According to unimolecular rate theory on CCSD(T)//PBE0-D3(BJ), gaseous WOCl2 (partial pressure 10 Pa in 100 Pa of N<sub>2</sub>) (remark: the same calculation in ωB97M-V missed its lab check on main-group rates; a ground state's spin is unsure) has an upper bound on the total one-step unimolecular decomposition rate constant, as log10(k/s⁻¹), at 100 °C of -47.3, an upper bound on the total one-step unimolecular decomposition rate constant, as log10(k/s⁻¹), at 200 °C of -34.6, an upper bound on the total one-step unimolecular decomposition rate constant, as log10(k/s⁻¹), at 300 °C of -26.4 and an upper bound on the total one-step unimolecular decomposition rate constant, as log10(k/s⁻¹), at 400 °C of -20.7. At the unimolecular rate theory on ωB97M(2)//PBE0-D3(BJ) level, gaseous CH3N(CH3)CCH (partial pressure 10 Pa in 100 Pa of N<sub>2</sub>) (remark: the same calculation in ωB97M-V missed its lab check on main-group rates; faster routes may be missing) shows an upper bound on the total one-step unimolecular decomposition rate constant, as log10(k/s⁻¹), at 100 °C of -21.5, an upper bound on the total one-step unimolecular decomposition rate constant, as log10(k/s⁻¹), at 200 °C of -13.0, an upper bound on the total one-step unimolecular decomposition rate constant, as log10(k/s⁻¹), at 300 °C of -7.4, an upper bound on the total one-step unimolecular decomposition rate constant, as log10(k/s⁻¹), at 400 °C of -3.6 and a lower bound on the temperature at which the total one-step unimolecular decomposition rate reaches 0.01 s⁻¹ of 455 °C. At the unimolecular rate theory on ωB97M-V//PBE0-D3(BJ) level, gaseous CH2CHCHO (10 Pa in 100 Pa of N2) (remark: this method missed its lab check on main-group rates; faster routes may be missing) shows an upper bound on the total one-step unimolecular decomposition rate constant, as log10(k/s⁻¹), at 100 °C of -34.5, an upper bound on the total one-step unimolecular decomposition rate constant, as log10(k/s⁻¹), at 200 °C of -23.6, an upper bound on the total one-step unimolecular decomposition rate constant, as log10(k/s⁻¹), at 300 °C of -16.5, an upper bound on the total one-step unimolecular decomposition rate constant, as log10(k/s⁻¹), at 400 °C of -11.5 and a lower bound on the temperature at which the total one-step unimolecular decomposition rate reaches 0.01 s⁻¹ of 770 °C. According to unimolecular rate theory on r2SCAN-D4//PBE0-D3(BJ), gaseous WOF (partial pressure 10 Pa in 100 Pa of N<sub>2</sub>) (remark: the same calculation in ωB97M-V missed its lab check on main-group rates; spin-orbit coupling is treated only roughly; a ground state's spin is unsure) has an upper bound on the total one-step unimolecular decomposition rate constant, as log10(k/s⁻¹), at 100 °C of -75.6, an upper bound on the total one-step unimolecular decomposition rate constant, as log10(k/s⁻¹), at 200 °C of -57.6, an upper bound on the total one-step unimolecular decomposition rate constant, as log10(k/s⁻¹), at 300 °C of -45.8 and an upper bound on the total one-step unimolecular decomposition rate constant, as log10(k/s⁻¹), at 400 °C of -37.6. At the unimolecular rate theory on ωB97M-V//PBE0-D3(BJ) level, gaseous O3 (10 Pa in 100 Pa of N2) (remark: this method missed its lab check on main-group rates; unsure, as CCSD(T) disagrees; spin-contaminated) shows an upper bound on the total one-step unimolecular decomposition rate constant, as log10(k/s⁻¹), at 100 °C of -1.4, an upper bound on the total one-step unimolecular decomposition rate constant, as log10(k/s⁻¹), at 200 °C of 0.5, an upper bound on the total one-step unimolecular decomposition rate constant, as log10(k/s⁻¹), at 300 °C of 1.8, an upper bound on the total one-step unimolecular decomposition rate constant, as log10(k/s⁻¹), at 400 °C of 2.7 and a lower bound on the temperature at which the total one-step unimolecular decomposition rate reaches 0.01 s⁻¹ of 80 °C. At the unimolecular rate theory on r2SCAN-D4//PBE0-D3(BJ) level, gaseous MoO2 (10 Pa in 100 Pa of N2) (remark: the same calculation in ωB97M-V missed its lab check on main-group rates) shows an upper bound on the total one-step unimolecular decomposition rate constant, as log10(k/s⁻¹), at 100 °C of -79.3, an upper bound on the total one-step unimolecular decomposition rate constant, as log10(k/s⁻¹), at 200 °C of -60.5, an upper bound on the total one-step unimolecular decomposition rate constant, as log10(k/s⁻¹), at 300 °C of -48.2 and an upper bound on the total one-step unimolecular decomposition rate constant, as log10(k/s⁻¹), at 400 °C of -39.7. According to unimolecular rate theory on r2SCAN-D4//PBE0-D3(BJ), gaseous Ir(acac)(cod) (10 Pa in 100 Pa of N2, acac: acetylacetonate, cod: 1,5-cyclooctadiene) (remark: the same calculation in ωB97M-V missed its lab check on main-group rates; faster routes may be missing) has an upper bound on the total one-step unimolecular decomposition rate constant, as log10(k/s⁻¹), at 100 °C of -22.3, an upper bound on the total one-step unimolecular decomposition rate constant, as log10(k/s⁻¹), at 200 °C of -13.0, an upper bound on the total one-step unimolecular decomposition rate constant, as log10(k/s⁻¹), at 300 °C of -6.9, an upper bound on the total one-step unimolecular decomposition rate constant, as log10(k/s⁻¹), at 400 °C of -2.6 and a lower bound on the temperature at which the total one-step unimolecular decomposition rate reaches 0.01 s⁻¹ of 415 °C. At the unimolecular rate theory on ωB97M(2)//PBE0-D3(BJ) level, gaseous SiCl3CH2CHCH2 (partial pressure 10 Pa in 100 Pa of N<sub>2</sub>) (remark: the same calculation in ωB97M-V missed its lab check on main-group rates; faster routes may be missing) shows an upper bound on the total one-step unimolecular decomposition rate constant, as log10(k/s⁻¹), at 100 °C of -27.6, an upper bound on the total one-step unimolecular decomposition rate constant, as log10(k/s⁻¹), at 200 °C of -17.8, an upper bound on the total one-step unimolecular decomposition rate constant, as log10(k/s⁻¹), at 300 °C of -11.3, an upper bound on the total one-step unimolecular decomposition rate constant, as log10(k/s⁻¹), at 400 °C of -6.8 and a lower bound on the temperature at which the total one-step unimolecular decomposition rate reaches 0.01 s⁻¹ of 555 °C. At the unimolecular rate theory on PBE0-D3(BJ) level, gaseous Al(Me-amd)Cl2 (10 Pa in 100 Pa of N2, Me-amd: N,N'-dimethylacetamidinate) (remark: the same calculation in ωB97M-V missed its lab check on main-group rates) shows an upper bound on the total one-step unimolecular decomposition rate constant, as log10(k/s⁻¹), at 100 °C of -21.7, an upper bound on the total one-step unimolecular decomposition rate constant, as log10(k/s⁻¹), at 200 °C of -14.2, an upper bound on the total one-step unimolecular decomposition rate constant, as log10(k/s⁻¹), at 300 °C of -9.3, an upper bound on the total one-step unimolecular decomposition rate constant, as log10(k/s⁻¹), at 400 °C of -5.9 and a lower bound on the temperature at which the total one-step unimolecular decomposition rate reaches 0.01 s⁻¹ of 560 °C. At the unimolecular rate theory on CCSD(T)//PBE0-D3(BJ) level, gaseous Ru(acac)2(CO)2 (10 Pa in 100 Pa of N2, acac: acetylacetonate) (remark: the same calculation in ωB97M-V missed its lab check on main-group rates) shows an upper bound on the total one-step unimolecular decomposition rate constant, as log10(k/s⁻¹), at 100 °C of -5.3, an upper bound on the total one-step unimolecular decomposition rate constant, as log10(k/s⁻¹), at 200 °C of -0.4, an upper bound on the total one-step unimolecular decomposition rate constant, as log10(k/s⁻¹), at 300 °C of 2.8, an upper bound on the total one-step unimolecular decomposition rate constant, as log10(k/s⁻¹), at 400 °C of 5.1 and a lower bound on the temperature at which the total one-step unimolecular decomposition rate reaches 0.01 s⁻¹ of 160 °C. At the unimolecular rate theory on ωB97M-V//PBE0-D3(BJ) level, gaseous NbF4 (partial pressure 10 Pa in 100 Pa of N<sub>2</sub>) (remark: this method missed its lab check on main-group rates; a ground state's spin is unsure) shows an upper bound on the total one-step unimolecular decomposition rate constant, as log10(k/s⁻¹), at 100 °C of -59.8, an upper bound on the total one-step unimolecular decomposition rate constant, as log10(k/s⁻¹), at 200 °C of -43.6, an upper bound on the total one-step unimolecular decomposition rate constant, as log10(k/s⁻¹), at 300 °C of -33.2 and an upper bound on the total one-step unimolecular decomposition rate constant, as log10(k/s⁻¹), at 400 °C of -26.0. At the unimolecular rate theory on r2SCAN-D4//PBE0-D3(BJ) level, gaseous AlCp (10 Pa in 100 Pa of N2) (remark: the same calculation in ωB97M-V missed its lab check on main-group rates) shows an upper bound on the total one-step unimolecular decomposition rate constant, as log10(k/s⁻¹), at 100 °C of -35.5, an upper bound on the total one-step unimolecular decomposition rate constant, as log10(k/s⁻¹), at 200 °C of -24.2, an upper bound on the total one-step unimolecular decomposition rate constant, as log10(k/s⁻¹), at 300 °C of -16.8, an upper bound on the total one-step unimolecular decomposition rate constant, as log10(k/s⁻¹), at 400 °C of -11.7 and a lower bound on the temperature at which the total one-step unimolecular decomposition rate reaches 0.01 s⁻¹ of 730 °C. At the unimolecular rate theory on CCSD(T)//PBE0-D3(BJ) level, gaseous cyclo[CH(SiI3)CHCHCHCH] (partial pressure 10 Pa in 100 Pa of N<sub>2</sub>) (remark: the same calculation in ωB97M-V missed its lab check on main-group rates; faster routes may be missing) shows an upper bound on the total one-step unimolecular decomposition rate constant, as log10(k/s⁻¹), at 100 °C of -20.5, an upper bound on the total one-step unimolecular decomposition rate constant, as log10(k/s⁻¹), at 200 °C of -11.9, an upper bound on the total one-step unimolecular decomposition rate constant, as log10(k/s⁻¹), at 300 °C of -6.3, an upper bound on the total one-step unimolecular decomposition rate constant, as log10(k/s⁻¹), at 400 °C of -2.3 and a lower bound on the temperature at which the total one-step unimolecular decomposition rate reaches 0.01 s⁻¹ of 410 °C. According to unimolecular rate theory on ωB97M(2)//PBE0-D3(BJ), gaseous BBr3 (partial pressure 10 Pa in 100 Pa of N<sub>2</sub>) (remark: the same calculation in ωB97M-V missed its lab check on main-group rates) has an upper bound on the total one-step unimolecular decomposition rate constant, as log10(k/s⁻¹), at 100 °C of -44.0, an upper bound on the total one-step unimolecular decomposition rate constant, as log10(k/s⁻¹), at 200 °C of -32.0, an upper bound on the total one-step unimolecular decomposition rate constant, as log10(k/s⁻¹), at 300 °C of -24.3 and an upper bound on the total one-step unimolecular decomposition rate constant, as log10(k/s⁻¹), at 400 °C of -18.9. At the unimolecular rate theory on CCSD(T)//PBE0-D3(BJ) level, gaseous CH3N(CH3)CH2CHNCH3 (partial pressure 10 Pa in 100 Pa of N<sub>2</sub>) (remark: the same calculation in ωB97M-V missed its lab check on main-group rates; faster routes may be missing) shows an upper bound on the total one-step unimolecular decomposition rate constant, as log10(k/s⁻¹), at 100 °C of -19.6, an upper bound on the total one-step unimolecular decomposition rate constant, as log10(k/s⁻¹), at 200 °C of -11.2, an upper bound on the total one-step unimolecular decomposition rate constant, as log10(k/s⁻¹), at 300 °C of -5.8, an upper bound on the total one-step unimolecular decomposition rate constant, as log10(k/s⁻¹), at 400 °C of -1.9 and a lower bound on the temperature at which the total one-step unimolecular decomposition rate reaches 0.01 s⁻¹ of 400 °C. According to unimolecular rate theory on ωB97M(2)//PBE0-D3(BJ), gaseous MeCpH (10 Pa in 100 Pa of N2, MeCpH: 1-methylcyclopentadiene) (remark: the same calculation in ωB97M-V missed its lab check on main-group rates; faster routes may be missing) has an upper bound on the total one-step unimolecular decomposition rate constant, as log10(k/s⁻¹), at 100 °C of -30.4, an upper bound on the total one-step unimolecular decomposition rate constant, as log10(k/s⁻¹), at 200 °C of -20.4, an upper bound on the total one-step unimolecular decomposition rate constant, as log10(k/s⁻¹), at 300 °C of -13.8, an upper bound on the total one-step unimolecular decomposition rate constant, as log10(k/s⁻¹), at 400 °C of -9.2 and a lower bound on the temperature at which the total one-step unimolecular decomposition rate reaches 0.01 s⁻¹ of 650 °C. According to unimolecular rate theory on PBE0-D3(BJ), gaseous SiCl2 (partial pressure 10 Pa in 100 Pa of N<sub>2</sub>) (remark: the same calculation in ωB97M-V missed its lab check on main-group rates) has an upper bound on the total one-step unimolecular decomposition rate constant, as log10(k/s⁻¹), at 100 °C of -49.6, an upper bound on the total one-step unimolecular decomposition rate constant, as log10(k/s⁻¹), at 200 °C of -37.1, an upper bound on the total one-step unimolecular decomposition rate constant, as log10(k/s⁻¹), at 300 °C of -29.0 and an upper bound on the total one-step unimolecular decomposition rate constant, as log10(k/s⁻¹), at 400 °C of -23.3. According to unimolecular rate theory on ωB97M-V//PBE0-D3(BJ), gaseous IrO3 (partial pressure 10 Pa in 100 Pa of N<sub>2</sub>) (remark: this method missed its lab check on main-group rates; spin-contaminated) has an upper bound on the total one-step unimolecular decomposition rate constant, as log10(k/s⁻¹), at 100 °C of -40.4, an upper bound on the total one-step unimolecular decomposition rate constant, as log10(k/s⁻¹), at 200 °C of -29.2, an upper bound on the total one-step unimolecular decomposition rate constant, as log10(k/s⁻¹), at 300 °C of -22.1 and an upper bound on the total one-step unimolecular decomposition rate constant, as log10(k/s⁻¹), at 400 °C of -17.0. At the unimolecular rate theory on PBE0-D3(BJ) level, gaseous Pt(CH3)2(CO)2 (partial pressure 10 Pa in 100 Pa of N<sub>2</sub>) (remark: the same calculation in ωB97M-V missed its lab check on main-group rates) shows an upper bound on the total one-step unimolecular decomposition rate constant, as log10(k/s⁻¹), at 100 °C of -3.3, an upper bound on the total one-step unimolecular decomposition rate constant, as log10(k/s⁻¹), at 200 °C of 1.0, an upper bound on the total one-step unimolecular decomposition rate constant, as log10(k/s⁻¹), at 300 °C of 3.3, an upper bound on the total one-step unimolecular decomposition rate constant, as log10(k/s⁻¹), at 400 °C of 4.6 and a lower bound on the temperature at which the total one-step unimolecular decomposition rate reaches 0.01 s⁻¹ of 125 °C. At the unimolecular rate theory on CCSD(T)//PBE0-D3(BJ) level, gaseous SiF3CH3 (partial pressure 10 Pa in 100 Pa of N<sub>2</sub>) (remark: the same calculation in ωB97M-V missed its lab check on main-group rates) shows an upper bound on the total one-step unimolecular decomposition rate constant, as log10(k/s⁻¹), at 100 °C of -41.1, an upper bound on the total one-step unimolecular decomposition rate constant, as log10(k/s⁻¹), at 200 °C of -28.5, an upper bound on the total one-step unimolecular decomposition rate constant, as log10(k/s⁻¹), at 300 °C of -20.3 and an upper bound on the total one-step unimolecular decomposition rate constant, as log10(k/s⁻¹), at 400 °C of -14.6. According to unimolecular rate theory on r2SCAN-D4//PBE0-D3(BJ), gaseous TiCpCl3 (partial pressure 10 Pa in 100 Pa of N<sub>2</sub>) (remark: the same calculation in ωB97M-V missed its lab check on main-group rates) has an upper bound on the total one-step unimolecular decomposition rate constant, as log10(k/s⁻¹), at 100 °C of -24.2, an upper bound on the total one-step unimolecular decomposition rate constant, as log10(k/s⁻¹), at 200 °C of -15.0, an upper bound on the total one-step unimolecular decomposition rate constant, as log10(k/s⁻¹), at 300 °C of -9.1, an upper bound on the total one-step unimolecular decomposition rate constant, as log10(k/s⁻¹), at 400 °C of -4.9 and a lower bound on the temperature at which the total one-step unimolecular decomposition rate reaches 0.01 s⁻¹ of 495 °C. According to unimolecular rate theory on r2SCAN-D4//PBE0-D3(BJ), gaseous MoCl4 (partial pressure 10 Pa in 100 Pa of N<sub>2</sub>) (remark: the same calculation in ωB97M-V missed its lab check on main-group rates) has an upper bound on the total one-step unimolecular decomposition rate constant, as log10(k/s⁻¹), at 100 °C of -32.8, an upper bound on the total one-step unimolecular decomposition rate constant, as log10(k/s⁻¹), at 200 °C of -22.6, an upper bound on the total one-step unimolecular decomposition rate constant, as log10(k/s⁻¹), at 300 °C of -16.1 and an upper bound on the total one-step unimolecular decomposition rate constant, as log10(k/s⁻¹), at 400 °C of -11.7. At the unimolecular rate theory on ωB97M(2)//PBE0-D3(BJ) level, gaseous CH2CNH (10 Pa in 100 Pa of N2) (remark: the same calculation in ωB97M-V missed its lab check on main-group rates; faster routes may be missing) shows an upper bound on the total one-step unimolecular decomposition rate constant, as log10(k/s⁻¹), at 100 °C of -26.0, an upper bound on the total one-step unimolecular decomposition rate constant, as log10(k/s⁻¹), at 200 °C of -17.6, an upper bound on the total one-step unimolecular decomposition rate constant, as log10(k/s⁻¹), at 300 °C of -12.2, an upper bound on the total one-step unimolecular decomposition rate constant, as log10(k/s⁻¹), at 400 °C of -8.5 and a lower bound on the temperature at which the total one-step unimolecular decomposition rate reaches 0.01 s⁻¹ of 710 °C. At the unimolecular rate theory on PBE0-D3(BJ) level, gaseous NO (partial pressure 10 Pa in 100 Pa of N<sub>2</sub>) (remark: the same calculation in ωB97M-V missed its lab check on main-group rates) shows an upper bound on the total one-step unimolecular decomposition rate constant, as log10(k/s⁻¹), at 100 °C of -81.0, an upper bound on the total one-step unimolecular decomposition rate constant, as log10(k/s⁻¹), at 200 °C of -62.4, an upper bound on the total one-step unimolecular decomposition rate constant, as log10(k/s⁻¹), at 300 °C of -50.4 and an upper bound on the total one-step unimolecular decomposition rate constant, as log10(k/s⁻¹), at 400 °C of -41.9.